formula; case; method; remark; result
a-SiO2 surface, OH coverage 4.1 nm⁻²; etch step (*O)2SiF2 + HF(g) + H2O(g) → (*O)SiF3 + *OH + H2O(g) (HF breaking the Si-O back bond, with H2O as the proton's relay), initial bond lengths at one Si site: Si–F 1.58 and 1.58 Å, Si–O 1.59 and 1.61 Å, cell area 1.45 nm²; ωB97M-V//r2SCAN+rVV10 with a CCSD(T) cluster correction; "not checked against measurements; one patch of a glass that a learned potential made; one site of one small amorphous model; the reference surface relaxed to a lower form; the surface is metastable, as it has a lower form"; "initial-state coadsorption energy E_coads for both molecules (negative values indicate binding) -1.13 eV; ΔE_rxn (separated reactants → separated products) -0.31 eV; energy of reaction from the isolated reactants to the adsorbed products, without desorption -0.98 eV"
Si(111):H (1 H per top Si); etch step (*Si)GeHCl2 + HF(g) + H2O(g) → *SiH + GeHCl2F(g) + H2O(g) (HF breaking the last Ge-Si back bond, with H2O as the proton's relay), simulation box with 1.15 nm² in-plane area; HSE06-D3(BJ)//r2SCAN+rVV10 with a ωB97M-V cluster correction; not checked against measurements; "E(slab with both reactants co-adsorbed) − E(slab) − ΣE(isolated molecules) -0.76 eV; ΔE (separated reactants → separated products) 0.15 eV; ΔE_rxn from isolated reactants to adsorbed products (before desorption) -0.40 eV; E(both gaseous products desorbed) − E(both adsorbed) 0.55 eV"